Calculated properties

When Ir2Ga2Si [P-3m1] is calculated with r2SCAN, the g(E_F) is 0.38 per eV per atom.
We ran r2SCAN on Y2Mg2In [R-3m] and found that its g(E_F) is 0.93 per eV per atom.
When RhGa5 [Cmcm] is calculated with r2SCAN, the g(E_F) is 0.36 per eV per atom.
When ordered PtGa0.75Al0.25 [R3] is calculated with r2SCAN, the g(E_F) is 0.20 per eV per atom.
When CuHg2GaSe4 [I-4] is calculated with r2SCAN+rVV10, the g(E_F) is 0.004 per eV per atom.
We ran r2SCAN on TaNb2B2 [P4/mbm] and found that its g(E_F) is 0.26 per eV per atom.
We ran r2SCAN on indium (In) [R-3m] and found that its g(E_F) is 0.39 per eV per atom.
We ran r2SCAN on TaMo2B2 [P4/mbm] and found that its g(E_F) is 0.48 per eV per atom.
When Ca3Pd4P4 [Immm] is calculated with r2SCAN, the g(E_F) is 0.46 per eV per atom.
When YPt2GaGe [P4/nmm] is calculated with r2SCAN, the g(E_F) is 0.45 per eV per atom.
We ran r2SCAN on CrNi2Pd [P4/mmm] and found that its g(E_F) is 0.92 per eV per atom.
When Mg6Ga2N [Fm-3m] is calculated with r2SCAN, the g(E_F) is 0.39 per eV per atom.